Electrons in Ca4Bi6O13 in Amm2 was studied in HSE06 with spin–orbit coupling, where its Seebeck coefficient at room temperature and a carrier concentration of 1e+18 cm⁻³ equals -540 μV K⁻¹, its Seebeck coefficient at room temperature and a carrier concentration of 1e+19 cm⁻³ equals -341 μV K⁻¹, its Seebeck coefficient at room temperature and a carrier concentration of 1e+20 cm⁻³ equals -141 μV K⁻¹ and its Seebeck coefficient at room temperature and a carrier concentration of 1e+21 cm⁻³ equals -22 μV K⁻¹.
N-type carriers in Ga2InAs3 in No. 9 was studied in r2SCAN with spin–orbit coupling (remark: The undoped crystal's own electrons and holes change the coefficient by 10 μV/K or more up to 10¹⁸ per cm³ at 900 K, and the second set's often at heavier doping and lower temperature too. Those values hang on the gap, and on giving electrons and holes the same relaxation time. r2SCAN usually makes a gap too narrow. HSE06 gives these bands a gap of 0.91 eV), where its Seebeck coefficient at room temperature and a carrier concentration of 1e+18 cm⁻³ equals -117 μV K⁻¹ and its Seebeck coefficient at room temperature and a carrier concentration of 1e+19 cm⁻³ equals -37 μV K⁻¹.
Within HSE06 with spin–orbit coupling, n-type carriers in Ca5Ge2N6 in No. 15 is found to have a Seebeck coefficient at room temperature and a carrier concentration of 1e+18 cm⁻³ of -344 μV K⁻¹, a Seebeck coefficient at room temperature and a carrier concentration of 1e+19 cm⁻³ of -161 μV K⁻¹ and a Seebeck coefficient at room temperature and a carrier concentration of 1e+20 cm⁻³ of -45 μV K⁻¹.
Free holes in Pt3Sr2O8 in No. 12 was studied in HSE06 with spin–orbit coupling, where its Seebeck coefficient at room temperature and a carrier concentration of 1e+18 cm⁻³ equals 676 μV K⁻¹, its Seebeck coefficient at room temperature and a carrier concentration of 1e+19 cm⁻³ equals 477 μV K⁻¹, its Seebeck coefficient at room temperature and a carrier concentration of 1e+20 cm⁻³ equals 280 μV K⁻¹ and its Seebeck coefficient at room temperature and a carrier concentration of 1e+21 cm⁻³ equals 98 μV K⁻¹.
Within HSE06 with spin–orbit coupling, n-type carriers in monoclinic potassium yttrium tungstate is found to have a Seebeck coefficient at room temperature and a carrier concentration of 1e+18 cm⁻³ of -715 μV K⁻¹, a Seebeck coefficient at room temperature and a carrier concentration of 1e+19 cm⁻³ of -517 μV K⁻¹, a Seebeck coefficient at room temperature and a carrier concentration of 1e+20 cm⁻³ of -319 μV K⁻¹ and a Seebeck coefficient at room temperature and a carrier concentration of 1e+21 cm⁻³ of -127 μV K⁻¹.
Within r2SCAN with spin–orbit coupling, electrons in Cd4OS3 in Pmn21 is found to have a Seebeck coefficient at room temperature and a carrier concentration of 1e+18 cm⁻³ of -248 μV K⁻¹, a Seebeck coefficient at room temperature and a carrier concentration of 1e+19 cm⁻³ of -91 μV K⁻¹ and a Seebeck coefficient at room temperature and a carrier concentration of 1e+20 cm⁻³ of -25 μV K⁻¹.
Within r2SCAN with spin–orbit coupling, holes in SrS3 in P-421m is found to have a Seebeck coefficient at room temperature and a carrier concentration of 1e+18 cm⁻³ of 700 μV K⁻¹, a Seebeck coefficient at room temperature and a carrier concentration of 1e+19 cm⁻³ of 502 μV K⁻¹, a Seebeck coefficient at room temperature and a carrier concentration of 1e+20 cm⁻³ of 307 μV K⁻¹ and a Seebeck coefficient at room temperature and a carrier concentration of 1e+21 cm⁻³ of 140 μV K⁻¹.
Free holes in Nb2MgO4 in No. 57 was studied in r2SCAN with spin–orbit coupling, where its Seebeck coefficient at room temperature and a carrier concentration of 1e+18 cm⁻³ equals 453 μV K⁻¹, its Seebeck coefficient at room temperature and a carrier concentration of 1e+19 cm⁻³ equals 260 μV K⁻¹, its Seebeck coefficient at room temperature and a carrier concentration of 1e+20 cm⁻³ equals 99 μV K⁻¹ and its Seebeck coefficient at room temperature and a carrier concentration of 1e+21 cm⁻³ equals 26 μV K⁻¹.